- tetragonal YMg₅Ge in I4/mmm, no. 139: r²SCAN magnetization M 0.00 Bohr magnetons per atom